We ran r2SCAN on the (112) surface of Ag3Ge5As4P2 (I-42m) (remark: may be polar) and found that its γ_surf is 0.79 J/m².

We ran r2SCAN on interstitial H in ZrAs2 (Pnma) (remark: in a cell of 24 atoms) and found that its binding energy (BE) of one additional H atom is -1.10 eV and its change in cell volume induced by one extra hydrogen atom is 6.9 Å^3.

We ran r2SCAN on the (001) surface of HgSiS3 (Pnma) and found that its γ_surf is 0.25 J/m².

When Ba₃Ge₂Te₆(011̄2) surface (R3̄c) is calculated with r2SCAN (remark: perhaps lowered by a distortion), the γ_surf is 0.24 J/m².

When LiMgTiSbO₆ (R3) is calculated with HSE06, the computed Eg is 4.94 eV.

We ran r2SCAN+rVV10 on BiScCrO₇ (P3̄) and found that its B0 is 49 GPa.

We ran PBEsol on Ge₁₇Se₂ (R3̄m) and found that its modulus of rigidity (G) is 40 GPa and its tensile modulus is 99 GPa.

We ran HSE06 on ThAl₄C₄ (P2/m) and found that its computed Eg is 0.68 eV.